With harmonic transition-state theory on rev-vdW-DF2, we obtain for *CH$_{3}$CH$_{2}$OH → *CH$_{3}$CH$_{2}$O + *H on CH$_{2}$CHCHCH$_{2}$*-precovered Mo(110), 1.8 CH$_{2}$CHCHCH$_{2}$* nm⁻² (surface cell area 1.12 nm²) (remark: this method missed its lab check on clean surfaces' barriers; the layer has a lower arrangement that the search missed; any barrier to entering the layer is left out) a log10 of the reactive sticking coefficient at 300 °C, neglecting site blocking by the layer of 0.0.

Calculations on HCOOH* dissociation to COOH* and H* on the Ir(211) surface with 1.6 preadsorbed EtCp ligands per nm² (surface cell area 1.82 nm²) with harmonic transition-state theory on r2SCAN+rVV10//rev-vdW-DF2 (remark: the same calculation in rev-vdW-DF2 missed its lab check on clean surfaces' barriers; any barrier to entering the layer is left out) yield a log10 of the reactive sticking coefficient at 300 °C, neglecting site blocking by the layer of 0.0.

Calculations on CH$_{3}$CH$_{2}$OH* dissociation to CH$_{3}$CHOH* + H* on F/Rh(111) with 9.9 F atoms/nm² (surface cell area 1.01 nm²) with harmonic transition-state theory on optB88-vdW//rev-vdW-DF2 (remark: the same calculation in rev-vdW-DF2 missed its lab check on clean surfaces' barriers; any barrier to entering the layer is left out) yield a log10 of the reactive sticking coefficient at 300 °C, neglecting site blocking by the layer of 0.0.

With harmonic transition-state theory on r2SCAN+rVV10//rev-vdW-DF2, we obtain for the decomposition of surface-bound RuCl2(CO)3 to surface-bound RuCl(CO)3 and Cl on Ru(0001) with 13.8 coadsorbed Al atoms per nm² (slab cell with a surface area of 1.02 nm²) (remark: the same calculation in rev-vdW-DF2 missed its lab check on clean surfaces' barriers; may be too fast, as any rise to the separated fragments isn't counted) a log10 of the probability of reaction per surface impingement from the gas at 300 °C of 0.0.